Simulation summary

- beta-trisilicon tetranitride, Au substitutional on Si, charge +1, spin 1, about C1 symmetry, nucleus: N with 3 Si at 1.76 to 1.77 Å, 2.5 Å from the atom with the most spin: r2SCAN on HSE06 geometries e²Qq/h (¹⁴N) -0.82 MHz, net unpaired spin inside the atomic Voronoi polyhedron 0.203 electrons